formula & space group & method & calculated electronic band gap [eV] \\
\hline
NaOH & Cm & GW (G₀W₀@r2SCAN) & 7.25 \\
SrZn4O5 & Amm2 & DFT-HSE06 & 3.04 \\
Ga4GeS4 & Pa-3 & DFT-HSE06 & 2.97 \\
Li2MgSnTe4 & I-4 & DFT-HSE06 & 1.98 \\